Cd3ZnTe3S [Pmm2, #25] by DFT (PBEsol) -> mean electron mass 0.06 electron masses
indium orthophosphate (InPO4) [F-43m, #216] by DFT (r2SCAN) -> mean electron mass 0.52 electron masses
SrYAuSe3 [Cmcm, #63] by DFT (r2SCAN) -> mean electron mass 0.23 electron masses
BaInGeH [P3m1, #156] by DFT (PBEsol) -> mean electron mass 0.07 electron masses
KLiCdS2 [P2/c] by DFT (r2SCAN) -> mean electron mass 0.31 electron masses
NaAlSnO4 [I-4, #82] by HSEsol -> mean electron mass 0.45 electron masses
HfSnPtS6 [P312, #149] by DFT (r2SCAN) (remark: doubtful) -> mean electron mass 1.03 electron masses
bismuth orthoarsenate (BiAsO4) [Pbcn, #60] by DFT (r2SCAN) -> mean electron mass 0.70 electron masses
ordered ZnSe0.5Te0.5 [P3m1, #156] by DFT (r2SCAN) -> mean electron mass 0.13 electron masses
rock-salt caesium fluoride, ε_biax = +2.25% in the (001) plane, all other strains zero by DFT (PBEsol) -> mean electron mass 0.41 electron masses
CaTa2O6 [C2/m] by vdW-DF2 -> mean electron mass 1.33 electron masses
La6IrO12 [R-3, #148] by DFT (r2SCAN) (remark: doubtful) -> mean electron mass 3.62 electron masses